First-principles data

bare rutile SnO2(110), ligand transfer O* + SOCl2 → O-SOCl* + Cl*, which hands Cl to a top Sn atom (originally bonded to 5 O), 1.29 nm² cell by transition-state theory on HSE06-D3(BJ)//r2SCAN+rVV10 (remark: not checked against measurements; a barrierless path may exist; a lower path may exist; sensitive to the slab's thickness) → common logarithm of the elementary-step rate constant in s⁻¹ at 150 °C, referenced to the adsorbed state 11.3, common logarithm of the elementary-step rate constant in s⁻¹ at 250 °C, referenced to the adsorbed state 11.5, common logarithm of the elementary-step rate constant in s⁻¹ at 350 °C, referenced to the adsorbed state 11.6
β-Si3N4(0001) substrate with reactive-site densities of 6.0 NH2/nm² and 6.0 NH/nm², reaction N-SiH2(NHtBu)* + NH3 → N-SiH2(NH2)* + tBuNH2 (co-reactant's ligand exchange; following N-H* + SiH2(NHtBu)2 → N-SiH2(NHtBu)* + tBuNH2; the grafted Si is bonded to one NH of the surface), lateral cell area of 1.50 nm² by transition-state theory on HSE06-D3(BJ)//r2SCAN+rVV10 (remark: r2SCAN+rVV10 missed its lab check on barriers) → log k (base 10, s⁻¹) referenced to the adsorbed state, T = 300 °C -0.7, log k (base 10, s⁻¹) referenced to the adsorbed state, T = 400 °C 1.0
α-cristobalite SiO2(101) with 4.9 Q3 silanols (single Si-OH) per nm², reaction O-SiMe3* + GaMe3 → O-GaMe2* + SiMe4 (inhibitor's displacement; following O-H* + SiMe3(NMe2) → O-SiMe3* + HNMe2; the grafted Si is bonded to one O of the surface), lateral cell area of 1.63 nm² by transition-state theory on r2SCAN+rVV10 (remark: not checked against measurements) → log k (base 10, s⁻¹) referenced to the adsorbed state, T = 100 °C -22.6, log k (base 10, s⁻¹) referenced to the adsorbed state, T = 200 °C -15.3, log k (base 10, s⁻¹) referenced to the adsorbed state, T = 300 °C -10.6, log k (base 10, s⁻¹) referenced to the adsorbed state, T = 400 °C -7.2
bare Pt(111) facet, reaction Ru(dmbd)(CO)3 → Ru(dmbd)(CO)2* + CO* (dissociative adsorption; dmbd = 2,3-dimethylbutadiene), lateral cell area of 1.07 nm² by transition-state theory on rev-vdW-DF2//r2SCAN+rVV10 (remark: r2SCAN+rVV10 missed its lab check on barriers; its electronic state is in doubt) → log k (base 10, s⁻¹) referenced to the adsorbed state, T = 100 °C 11.2, log k (base 10, s⁻¹) referenced to the adsorbed state, T = 200 °C 11.6, log k (base 10, s⁻¹) referenced to the adsorbed state, T = 300 °C 11.8, log k (base 10, s⁻¹) referenced to the adsorbed state, T = 400 °C 12.0
chlorinated monoclinic HfO2(-111) (2.3 terminal + 6.9 bridging Cl nm⁻²), etch step *HfCl2 + *O + HF(g) + H2O(g) → *HfCl2-F + *O-H + H2O(g) (HF splitting its H-F bond over HfCl2 and O, with H2O as the proton's relay), at a site where one Hf atom starts bonded to O at 1.98, O at 2.03, O at 2.06, O at 2.17, O at 2.31, Cl at 2.42, Cl at 2.73 Å, 1.31 nm² cell by transition-state theory on rev-vdW-DF2//r2SCAN+rVV10 (remark: not checked against measurements; a barrierless path may exist; a higher saddle may lie on the way; includes the strain of a crowded layer; the products lie above the transition state) → common logarithm of the elementary-step rate constant in s⁻¹ at 25 °C, referenced to the adsorbed state -9.2, common logarithm of the elementary-step rate constant in s⁻¹ at 250 °C, referenced to the adsorbed state -0.9, common logarithm of the elementary-step rate constant in s⁻¹ at 600 °C, referenced to the adsorbed state 3.5
Si(110) surface with its remaining dangling bonds terminated by H, reaction GeH4(g) → GeH3* + H* (dissociative adsorption; GeH3 goes to the Si atom and H to the Ge atom) at two bonded surface atoms (bare Si and bare Ge), lateral cell area of 1.25 nm² by transition-state theory on rev-vdW-DF2//r2SCAN+rVV10 (remark: r2SCAN+rVV10 missed its lab check on barriers; a lower path may exist; one fragment hasn't reached its own site) → log k (base 10, s⁻¹) referenced to the adsorbed state, T = 800 °C 9.9
(111)-oriented silicon with H termination (1 H per surface Si), reaction Si-H* + ZrCl4 → Si-ZrCl3* + HCl (ligand exchange on a hydrogen-ended surface), lateral cell size 1.15 nm² by transition-state theory on r2SCAN+rVV10 (remark: not checked against measurements) → decadic logarithm of the unimolecular rate constant (s⁻¹) for reaction of the adsorbed complex at 300 °C -4.5, decadic logarithm of the unimolecular rate constant (s⁻¹) for reaction of the adsorbed complex at 400 °C -2.0
pristine monoclinic ZrO2(-111), ligand transfer O* + Hacnac → O-H* + acnac* (acnac = 4-iminopent-2-en-2-olate), which hands acnac to a top Zr atom (originally bonded to 6 O), A = 1.33 nm² per surface cell by transition-state theory on rev-vdW-DF2//r2SCAN+rVV10 (remark: not checked against measurements; the barrier may be largely the molecule's release from another site) → common logarithm of the elementary-step rate constant in s⁻¹ at 150 °C, referenced to the adsorbed state 9.1, common logarithm of the elementary-step rate constant in s⁻¹ at 250 °C, referenced to the adsorbed state 9.8, common logarithm of the elementary-step rate constant in s⁻¹ at 350 °C, referenced to the adsorbed state 10.3
bare Mo(110) facet, reaction W(CO)5* → W(CO)4* + CO* (further dissociation; following W(CO)6 → W(CO)5* + CO*; the grafted W is bonded to four Mo of the surface), lateral cell area of 1.12 nm² by transition-state theory on RPBE//r2SCAN+rVV10 (remark: not checked against measurements; the products lie above the transition state) → decadic logarithm of the kinetic constant in 1/s for an intermediate crossing the barrier at 100 °C 9.2, decadic logarithm of the kinetic constant in 1/s for an intermediate crossing the barrier at 200 °C 10.0, decadic logarithm of the kinetic constant in 1/s for an intermediate crossing the barrier at 300 °C 10.6, decadic logarithm of the kinetic constant in 1/s for an intermediate crossing the barrier at 400 °C 11.0
otherwise clean Si(001)-2×1, with one As atom as the first atom's partner in its dimer, reaction Cl* + H* → HCl(g) (recombinative desorption) at neighbouring atoms of two dimers in one row (Si-Cl and Si-H), 2.36 nm² cell by transition-state theory on RPBE//r2SCAN+rVV10 (remark: r2SCAN+rVV10 missed its lab check on barriers; the saddle may be that of another motion) → log10(k/s⁻¹) at 400 °C -5.8, log10(k/s⁻¹) at 600 °C -1.0, log10(k/s⁻¹) at 800 °C 2.0, log10(k/s⁻¹) at 1000 °C 4.0
otherwise H-terminated Si0.75Ge0.25(001)-(2×1), coherently strained to Si (−1.0% strain), reaction Si2H6(g) → SiH3* + SiH3* (dissociative adsorption) at the two atoms of one dimer (bare Si and bare Si), lateral cell area of 2.36 nm² by transition-state theory on rev-vdW-DF2//r2SCAN+rVV10 (remark: r2SCAN+rVV10 missed its lab check on barriers; one random arrangement of the alloy) → log k (base 10, s⁻¹) referenced to the adsorbed state, T = 800 °C 10.4, log k (base 10, s⁻¹) referenced to the adsorbed state, T = 1000 °C 10.8
NiSi(010) surface without adsorbates (Pnma indexing, shortest axis b), etch step CCl4(g) → CCl2 (on 2 Ni) + 2 Cl (each on 1 Si), where the CCl2 is held only through its Cl, with no bond from its C to the surface (CCl4 breaking its C-Cl bond), A = 1.13 nm² per surface cell by transition-state theory on r2SCAN+rVV10 (remark: not checked against measurements; the surface is metastable, as it has a lower form) → common logarithm of the elementary-step rate constant in s⁻¹ at 25 °C, referenced to the adsorbed state 10.8, common logarithm of the elementary-step rate constant in s⁻¹ at 250 °C, referenced to the adsorbed state 11.6, common logarithm of the elementary-step rate constant in s⁻¹ at 600 °C, referenced to the adsorbed state 12.1
Cl/Si(001)-(2×1) with ε∥ = +3.0%, reaction C (second layer) + Si (top layer) → C (top layer) + Si (second layer) (direct exchange between the top two layers; the two bonded atoms swap places directly, with no adatom or vacancy to help), lateral cell area of 2.51 nm² by transition-state theory on RPBE//r2SCAN+rVV10 (remark: not checked against measurements) → log10(k/s⁻¹) at 400 °C -5.9, log10(k/s⁻¹) at 600 °C -1.5, log10(k/s⁻¹) at 800 °C 1.2, log10(k/s⁻¹) at 1000 °C 3.1
otherwise clean Si(001)-(2×1) with one subsurface Sn atom directly below the reaction site, reaction Cl* + H* → HCl(g) (recombinative desorption) at the two atoms of one dimer (Si-Cl and Si-H), lateral cell area of 2.36 nm² by transition-state theory on RPBE//r2SCAN+rVV10 (remark: r2SCAN+rVV10 missed its lab check on barriers; the products lie above the transition state; the saddle may be that of another motion) → log10(k/s⁻¹) at 400 °C -2.9, log10(k/s⁻¹) at 600 °C 1.2, log10(k/s⁻¹) at 800 °C 3.7, log10(k/s⁻¹) at 1000 °C 5.4
unpassivated clean GaN(10-10) surface, reaction Al(CH3)3(g) → Al(CH3)2* + CH3* (dissociative adsorption; Al(CH3)2 goes to the N atom and CH3 to the Ga atom) at two top atoms that surface each other across a trough (bare Ga and bare N), lateral cell area of 1.32 nm² by transition-state theory on HSE06-D3(BJ)//r2SCAN+rVV10 (remark: r2SCAN+rVV10 missed its lab check on barriers) → log k (base 10, s⁻¹) referenced to the adsorbed state, T = 700 °C 11.6, log k (base 10, s⁻¹) referenced to the adsorbed state, T = 900 °C 11.7, log k (base 10, s⁻¹) referenced to the adsorbed state, T = 1100 °C 11.7
(010) surface of fluorinated β-Ga2O3, 11.6 F atoms/nm², ligand transfer F* + AlCl(CH3)2 → Cl* + AlF(CH3)2, which hands Cl to a top Ga atom (originally bonded to 3 F and 2 O; already with 2 Cl in place of as many F), A = 1.37 nm² per surface cell by transition-state theory on r2SCAN+rVV10 (remark: this method missed its lab check on barriers; a higher saddle may lie on the way; the products lie above the transition state; the surface is metastable, as it has a lower form) → common logarithm of the elementary-step rate constant in s⁻¹ at 150 °C, referenced to the adsorbed state 3.8, common logarithm of the elementary-step rate constant in s⁻¹ at 250 °C, referenced to the adsorbed state 5.3, common logarithm of the elementary-step rate constant in s⁻¹ at 350 °C, referenced to the adsorbed state 6.4
hydroxylated α-Al2O3(0001), with 15.3 bridging OH per nm², reaction O-H* + AlMe2Cl → O-AlMeCl* + CH4 (first ligand exchange), 1.37 nm² cell by transition-state theory on RPBE//r2SCAN+rVV10 (remark: r2SCAN+rVV10 missed its lab check on barriers) → log k (base 10, s⁻¹) referenced to the adsorbed state, T = 100 °C 4.4, log k (base 10, s⁻¹) referenced to the adsorbed state, T = 200 °C 6.1, log k (base 10, s⁻¹) referenced to the adsorbed state, T = 300 °C 7.3, log k (base 10, s⁻¹) referenced to the adsorbed state, T = 400 °C 8.1
AlN(10-10) with NH2 on every surface Al and H on every surface N, one per atom, reaction N-AlCl2* + NH3 → N-AlCl(NH2)* + HCl (co-reactant's ligand exchange; following N-H* + AlCl3 → N-AlCl2* + HCl; the grafted Al is bonded to one N and two NH2 of the surface), lateral cell area of 0.93 nm² by transition-state theory on r2SCAN+rVV10 (remark: this method missed its lab check on barriers; a higher saddle may lie on the way; the products lie above the transition state) → log k (base 10, s⁻¹) referenced to the adsorbed state, T = 300 °C 4.0, log k (base 10, s⁻¹) referenced to the adsorbed state, T = 400 °C 5.2
α-AlF3 (01-12) surface with one additional AlF3 unit on it, ligand transfer F* + AlCl2(CH3) → Cl* + AlFCl(CH3), which hands Cl to the added Al atom (originally bonded to 5 F), A = 1.92 nm² per surface cell by transition-state theory on RPBE//r2SCAN+rVV10 (remark: r2SCAN+rVV10 missed its lab check on barriers; a higher saddle may lie on the way; a lower path may exist; the barrier may be largely the molecule's release from another site) → common logarithm of the elementary-step rate constant in s⁻¹ at 150 °C, referenced to the adsorbed state -14.3, common logarithm of the elementary-step rate constant in s⁻¹ at 250 °C, referenced to the adsorbed state -8.9, common logarithm of the elementary-step rate constant in s⁻¹ at 350 °C, referenced to the adsorbed state -5.3
fluorinated ZnO(10-10) in the wurtzite structure, 11.9×10¹⁴ F/cm², ligand transfer F* + AlCl(CH3)2 → CH3* + AlFCl(CH3), which hands CH3 to a top Zn atom (originally bonded to 4 F and 1 O), A = 1.34 nm² per surface cell by transition-state theory on rev-vdW-DF2//r2SCAN+rVV10 (remark: r2SCAN+rVV10 missed its lab check on barriers; a higher saddle may lie on the way; a lower path may exist; the products lie above the transition state; the surface is metastable, as it has a lower form) → common logarithm of the elementary-step rate constant in s⁻¹ at 150 °C, referenced to the adsorbed state 0.7, common logarithm of the elementary-step rate constant in s⁻¹ at 250 °C, referenced to the adsorbed state 3.0, common logarithm of the elementary-step rate constant in s⁻¹ at 350 °C, referenced to the adsorbed state 4.5
otherwise hydrogen-covered germanium (001)-(2×1) surface, reaction SiH3* + H* → SiH2* + H2(g) (elimination from an adsorbed fragment; the group's H leaves with the other site's H) at the two atoms of one dimer (Ge-SiH3 and Ge-H), lateral cell area of 2.56 nm² by transition-state theory on rev-vdW-DF2//r2SCAN+rVV10 (remark: not checked against measurements; a spin crossing wasn't calculated) → log10(k/s⁻¹) at 300 °C -2.4, log10(k/s⁻¹) at 400 °C 0.3, log10(k/s⁻¹) at 500 °C 2.3
bare Ru(0001), reaction N2H4 → NH2* + NH2* (dissociative adsorption), 1.01 nm² cell by transition-state theory on r2SCAN+rVV10 (remark: this method missed its lab check on barriers) → log k (base 10, s⁻¹) referenced to the adsorbed state, T = 100 °C 8.5, log k (base 10, s⁻¹) referenced to the adsorbed state, T = 200 °C 9.5, log k (base 10, s⁻¹) referenced to the adsorbed state, T = 300 °C 10.1, log k (base 10, s⁻¹) referenced to the adsorbed state, T = 400 °C 10.5
otherwise H-covered Si(001)-2×1, with one Sb atom just under the site, reaction Cl* + H* → HCl(g) (recombinative desorption) at neighbouring atoms of two dimers in one row (Si-Cl and Si-H), 2.36 nm² cell by transition-state theory on rev-vdW-DF2//r2SCAN+rVV10 (remark: r2SCAN+rVV10 missed its lab check on barriers; the products lie above the transition state) → log10(k/s⁻¹) at 400 °C 0.4, log10(k/s⁻¹) at 600 °C 3.4, log10(k/s⁻¹) at 800 °C 5.3, log10(k/s⁻¹) at 1000 °C 6.6
clean Y2O3(111) surface of the bixbyite phase, ligand transfer O* + SOCl2 → O-SOCl* + Cl*, which hands Cl to a top Y atom (originally bonded to 5 O), A = 1.94 nm² per surface cell by transition-state theory on rev-vdW-DF2//r2SCAN+rVV10 (remark: not checked against measurements; a lower path may exist) → common logarithm of the elementary-step rate constant in s⁻¹ at 150 °C, referenced to the adsorbed state 5.9, common logarithm of the elementary-step rate constant in s⁻¹ at 250 °C, referenced to the adsorbed state 7.1, common logarithm of the elementary-step rate constant in s⁻¹ at 350 °C, referenced to the adsorbed state 8.0